Computed values

Task: estimate the r²SCAN result for O6SrV2 (space group Fm-3m).
Answer: E_f -2.67 eV/atom

Q: What does PET-OMat-S (machine-learned potential) give for CoGe6Ni2 (space group I4/mmm)?
A: The volume per atom is 15.4 A^3/atom.